First-principles data

Formula; Space group; System; Method; Mean isomer shift δ with respect to EuF₃ [mm/s]
orthorhombic LaEu₃V₄O₁₆; C222; 151Eu Mössbauer parameters; r²SCAN; 1.4
orthorhombic Eu₃Mg₅Ge₅; Pnma; 151Eu Mössbauer parameters; r²SCAN; -10.2
EuVO2(SeO3)2; P-1; 151Eu Mössbauer spectrum; r²SCAN; 0.6
hexagonal Eu₂PdSi₃; P6/mmm; 151Eu Mössbauer parameters; r²SCAN; -7.9
monoclinic KEu₂I₅; P2₁/c; 151Eu Mössbauer parameters; r2SCAN+rVV10; -14.2
orthorhombic Eu₂RhCuIn₄; Amm2; 151Eu Mössbauer parameters; r²SCAN; -8.3
Eu3Pd4As4; Pmmm; 151Eu Mössbauer spectrum; r²SCAN; -9.5
Eu3InP3; Pnma; 151Eu Mössbauer spectrum; r2SCAN+rVV10; -9.3
triclinic Eu₂(HPO₃)₃; P1̄; 151Eu Mössbauer parameters; r²SCAN; 1.4
Eu3O(OH)4; P-3m1; 151Eu Mössbauer spectrum; r2SCAN+rVV10; -11.0
orthorhombic Eu₃Ge₅; Cmcm; 151Eu Mössbauer parameters; r²SCAN; -9.1
orthorhombic NaBa₃Eu₃Si₆O₂₀; Ama2; 151Eu Mössbauer parameters; r²SCAN; 1.5
trigonal Eu₃MgTa₂O₉; P3̄m1; 151Eu Mössbauer parameters; r²SCAN; -14.3
tetragonal Eu₃Bi₂S₄F₄; I4/mmm; 151Eu Mössbauer parameters; r2SCAN+rVV10; -10.8
EuReN3; C2/c; 151Eu Mössbauer spectrum; r²SCAN; -8.4
tetragonal RbEu₄F₁₀; I4/mmm; 151Eu Mössbauer parameters; r²SCAN; -11.1
orthorhombic Eu₃BiV₄O₁₆; C222; 151Eu Mössbauer parameters; r²SCAN; 1.5